First-principles data

## Mg3AsSb (space group Pmm2, no. 25), neutral vacancy on the As sublattice (V(As)), 30-atom cell, chemical potentials of the pure elements
PET-OMat-S (machine-learned potential) results
E_form: 2.93 eV

## InAl3O6 (space group R3), neutral Al vacancy (site 3 of 3), 40-atom cell, from the pure elements
PBEsol results
E_form: 12.24 eV

## Hf2Al3 (space group Fdd2, no. 43), neutral native Al interstitial (Al(i)), supercell size: 30 atoms, chemical potential limit: Hf-rich
SevenNet-l3i5 (machine-learned potential) results
E_form: 3.19 eV

## CuInGeSe4 (space group I-4, no. 82), neutral vacancy on the In sublattice (V(In)), 35-atom cell, chemical potentials of the pure elements
PET-OMat-S+D3(BJ) (machine-learned potential) results
E_form: 2.94 eV